First-principles data

According to DFT (r2SCAN), In4Rh5Ti (P4/mmm) has an imaginary part of the interband dielectric function at 3 eV of 14 and an imaginary part of the interband dielectric function at 5 eV of 11.